{"formula": "I atom transfer from adsorbed SiI2OCH(CH3)2 to the Si-terminated C54-TiSi2(111) surface, leaving SiIOCH(CH3)2*", "xc": "rev-vdW-DF2", "Si-I distance in the transition state (breaking bond) [Å]": 3.23, "magnitude of the transition state's imaginary frequency (rigid slab) [cm-1]": 25, "net Bader charge on the adsorbate in the transition state [e]": -0.50, "zero-point correction to the forward barrier [eV]": 0.00}